Computed values

| formula | case | theory | core-level Mo 3d5/2 binding energy (from the Fermi level, calibrated to one measured line) [eV] | core-level Mo 3d5/2 binding-energy shift (relative to the substrate's own line) [eV] | initial-state part of the Mo 3d5/2 shift (relative to the substrate's own line) [eV] | final-state (screening) part of the Mo 3d5/2 shift (relative to the substrate's own line) [eV] |
|---|---|---|---|---|---|---|
| bare Mo(110) | surface Mo atom (bonded to 10 Mo, and to C of the adsorbate; level with the adsorbate-free surface's top heavy atom) beside intact adsorbed HCOOH, coverage 0.89 per nm² | r2SCAN ΔSCF on r2SCAN+rVV10 geometries | 227.60 | -0.29 | -0.18 | -0.11 |